1. bare TiN(100), reaction WF6 → WF5* + F* (dissociative adsorption), 1.16 nm² cell: transition-state theory on r2SCAN+rVV10 (remark: this method missed its lab check on barriers; its electronic state is in doubt; the path was followed in a higher electronic state) base-10 logarithm of the rate constant (s⁻¹) at 100 °C, with the adsorbed state as the initial state 5.8, base-10 logarithm of the rate constant (s⁻¹) at 200 °C, with the adsorbed state as the initial state 7.3, base-10 logarithm of the rate constant (s⁻¹) at 300 °C, with the adsorbed state as the initial state 8.3, base-10 logarithm of the rate constant (s⁻¹) at 400 °C, with the adsorbed state as the initial state 9.0
2. gallium monoarsenide (GaAs), point defect Ta<sub>Ga</sub>, q = +1, S = 1/2, near-D2d symmetry: PBEsol on HSE06 geometries sum of As atomic spin populations 0.13 electrons, sum of Ga atomic spin populations 0.17 electrons, sum of Ta atomic spin populations 0.70 electrons
3. Si<sub>3</sub>N<sub>4</sub>(0001) (β phase, clean surface), band of the symmetric Si-C stretch of CH3 bonded to Si (one mode per cell) at the reacting site after the step SiMe3(NMe2) → SiMe3* + NMe2*, cell area 1.5 nm²: GGA-PBEsol (remark: the product may have lower forms) average length of the stretching bonds 1.867 angstrom
4. forward step Co(CH<sub>3</sub>C(O)CC(CH<sub>3</sub>)O)* → Co* + CH<sub>3</sub>C(O)CC(CH<sub>3</sub>)O* on the mixed Co/Si-terminated CoSi<sub>2</sub>(110) surface: rev-vdW-DF2 (remark: this method missed its lab check; the barrier may be too low, as DFT didn't follow the whole path) activation energy (E<sub>a</sub>) relative to the adsorbed reactant state 0.37 eV
5. P42/nmc-phase Hf<sub>0.5</sub>Zr<sub>0.5</sub>O<sub>2</sub> whose cation sites are 3.12% Ba and whose O sites are 1.56% vacant, the vacancies compensating the dopant, Zr<sub>16</sub>Hf<sub>15</sub>BaO<sub>63</sub> SQS supercell, one configuration, matched to the polar phase's (001) plane at -3% biaxial strain, own lowest-energy orientation: GGA-PBEsol (remark: the same calculation in r2SCAN+rVV10 missed its lab check; the tetragonal cell is distorted, and is tetragonal only on average) ΔE relative to the polar Pca2_1 film 13.4 meV per formula unit
6. pristine monoclinic HfO<sub>2</sub>(-111), Hf atom (bonded to 4 I, and to 2 O of the surface) of intact adsorbed HfI4, 0.76 nm⁻² coverage: PBEsol ΔSCF on r2SCAN+rVV10 geometries (remark: its lab check passed, but had no case like this; less sure for a transition metal in a compound) Hf 4f7/2 BE shift from the substrate signal 0.28 eV
7. OH-terminated α-cristobalite SiO<sub>2</sub>(101) with 4.9 single Si-OH groups per nm², band of the rock of NH2 bonded to Hf (mixed with the Hf-N stretch of NH2 bonded to Hf; 2 modes per cell) at the reacting site after the step O-HfBr3* + NH3 → O-HfBr2(NH2)* + HBr (earlier: HfBr4 binds at O-H and loses Br as HBr), cell area 1.6 nm²: r2SCAN+rVV10 (remark: such values missed their lab check in r2SCAN+rVV10; the product may have lower forms; less sure, as it couples to atoms that were held) harmonic vibrational frequency of the band's lowest mode 589 cm^-1, harmonic vibrational frequency of the band's highest mode 600 cm^-1
8. reaction HCOOH* → CHOH* + O* on Ru(0001) precovered with 1.3 hfac per nm², 1.59 nm² cell, hfac: hexafluoroacetylacetonate: harmonic transition-state theory on r2SCAN+rVV10//rev-vdW-DF2 (remark: the same calculation in rev-vdW-DF2 missed its lab check on clean surfaces' barriers; an adsorbed state may be short-lived) log10 of the forward rate coefficient in s⁻¹ at 200 °C 1.2, log10 of the forward rate coefficient in s⁻¹ at 300 °C 3.1, log10 of the forward rate coefficient in s⁻¹ at 400 °C 4.4